{"formula": "MoNb2Ru", "sg": "#47", "xc": "LDA", "lowest ω_opt(Γ) (< 0 if imaginary) [1/cm]": 107.7}
{"formula": "Pb3Se4Sn", "sg": "#166", "case": "(0001) in-plane biaxial strain of -1%", "xc": "HSE06", "calculated VBM–CBM gap [eV]": 0.31}
{"formula": "Ag2Br6Th", "sg": "#162", "xc": "MACE-MPA-0+D3(BJ) (machine-learned potential)", "mean atomic volume [Å³/atom]": 30.1}
{"formula": "FeNiPt2", "sg": "#123", "case": "(001) in-plane biaxial strain of +0.5%", "xc": "HSE03", "calculated VBM–CBM gap [eV]": 0.00}
{"formula": "F6InNi", "sg": "#148", "xc": "r2SCAN", "unit cell dimension c [Å]": 13.74, "ρ [g/cm^3]": 4.673, "average nearest-neighbor distance ⟨dNN⟩ [Å]": 1.919, "shortest center-to-vertex distance in the In coordination polyhedron [Å]": 2.082, "distance from indium to the furthest atom in its first coordination sphere [Å]": 2.082}
{"formula": "CMg2Sc6", "sg": "#225", "xc": "PBEsol", "electronic density of states near the Fermi level (within about 0.2 eV) [states/eV per atom]": 1.323, "Hill shear modulus [GPa]": 27.76, "E_Hill [GPa]": 72.62, "second-order elastic constant C11 [GPa]": 74.89, "second-order elastic constant C12 [GPa]": 57.12, "second-order elastic constant C44 [GPa]": 56.63}
{"formula": "MnCo", "sg": "Pmmn", "case": "on the lattice of MnIr", "xc": "r2SCAN", "electronic density of states near the Fermi level (within about 0.4 eV) [states/eV per atom]": 0.800, "electron spin polarization in an energy window around EF [%]": -25.57, "largest single-site spin moment (m_max) [Bohr magnetons]": 3.995}
{"formula": "Ge3TaC", "sg": "Pm-3m", "xc": "PET-MAD-S 1.6 (machine-learned potential)", "mean atomic volume [Å³/atom]": 15.2}
{"formula": "Cu2NiSi", "sg": "#139", "xc": "MACE-MPA-0 (machine-learned potential)", "lowest ω_opt(Γ) (< 0 if imaginary) [1/cm]": 143.0}
{"formula": "Br2ClGaRb", "sg": "#2", "xc": "r2SCAN+D3(BJ)-ATM", "remark": "doubtful: it includes the strain energy of another functional's geometry", "formation enthalpy [eV atom⁻¹]": -1.63}
{"formula": "BiS4Tl3", "sg": "#139", "xc": "PET-MAD-S 1.6 (machine-learned potential)", "bulk modulus K [GPa]": 48}
{"formula": "Zr2AgIn", "sg": "Cmmm", "case": "on the lattice of Zr2ZnIn", "xc": "PBEsol", "electronic density of states near the Fermi level (within about 0.2 eV) [states/eV per atom]": 0.966, "average Fermi velocity [10⁵ m/s]": 3.976, "isotropically averaged Drude plasma energy [eV]": 5.147, "mean ρ0 × λ over crystal directions [10⁻¹⁶ Ω m²]": 8.923}